Calculated properties

[rMS-RPBEl] Sn5Pb3S2Se2Te4 (I4mm) (remark: doubtful: it includes the strain energy of another functional's geometry): excess enthalpy over a mechanical mixture of P4mm Pb4SSeTe2 and P4mm Sn4SSeTe2 = -5.165 meV per atom
[r²SCAN] SnPb7S2Se2Te4 (I4mm) (remark: doubtful: it includes the strain energy of another functional's geometry): excess enthalpy over a mechanical mixture of P4mm Pb4SSeTe2 and P4mm Sn4SSeTe2 = -2.897 meV per atom